Simulation summary

[r2SCAN on r2SCAN+rVV10 geometries] clean c-TaN(100) with a distorted structure, intact adsorbed NO, adsorbed at an areal density of 0.65/nm² (remark: the thin slab distorts; the surface is metastable, as it has a lower form; a bond of the surface opens): work function with the adsorbate = 3.68 eV
[r2SCAN on r2SCAN+rVV10 geometries] (2×2)-O_fcc/Ir(111) at θ_O = 0.25, intact adsorbed C2H2, adsorbed at an areal density of 0.98/nm² (remark: a bond of the surface opens): work function with the adsorbate = 5.18 eV
[r2SCAN on r2SCAN+rVV10 geometries] clean Cu(100), adsorbed product of the step N2H4 → NH2* + NH2* (N2H4 dissociates at its N-N bond), adsorbed at an areal density of 0.99/nm² (remark: the product may have lower forms): work function with the adsorbate = 4.00 eV
[r2SCAN on r2SCAN+rVV10 geometries] pristine (001) facet of C54-type TiSi2, reacted SO2 (split into 2 × O (on Si and Ti) and S (on Si and Ti)), adsorbed at an areal density of 0.64/nm² (remark: the thin slab distorts; the surface is metastable, as it has a lower form; other products may be lower): work function with the adsorbate = 4.19 eV
[r2SCAN on r2SCAN+rVV10 geometries] O(2×2)/Ru(0001) surface with hcp-site O at 1/4 ML coverage, intact adsorbed SiMe3(OMe), adsorbed at an areal density of 0.99/nm²: work function with the adsorbate = 4.07 eV
[r2SCAN on r2SCAN+rVV10 geometries] clean Pt(111), adsorbed product of the step Ti(NMe2)4 → Ti(NMe2)3* + NMe2*, adsorbed at an areal density of 0.94/nm² (remark: the program warned about the relaxation's electronic state; the product may have lower forms): work function with the adsorbate = 3.41 eV
[r2SCAN on r2SCAN+rVV10 geometries] bare W(110), intact adsorbed benzotriazole, coverage 0.88 per nm²: work function with the adsorbate = 3.87 eV
[r2SCAN on r2SCAN+rVV10 geometries] clean Al(111), reacted Cl2 (split into 2 × Cl (on Al)), adsorbed at an areal density of 0.91/nm² (remark: other products may be lower): work function with the adsorbate = 5.00 eV
[r2SCAN on r2SCAN+rVV10 geometries] bare Pd(111), intact adsorbed EtSH, coverage 0.95 per nm²: work function with the adsorbate = 4.19 eV
[r2SCAN on r2SCAN+rVV10 geometries] clean Ta(110), adsorbed atomic O, adsorbed at an areal density of 0.81/nm²: work function with the adsorbate = 4.77 eV
[r2SCAN on r2SCAN+rVV10 geometries] NH/TiN(111) (1 ML, bulk-continuation N sites), intact adsorbed HfBr4, adsorbed at an areal density of 1.08/nm² (remark: an idealized termination): work function with the adsorbate = 5.90 eV
[r2SCAN on r2SCAN+rVV10 geometries] clean Co(0001), reacted SF4 (split into F2S (on Co) and 2 × F (on Co)), adsorbed at an areal density of 1.19/nm² (remark: other products may be lower): work function with the adsorbate = 5.60 eV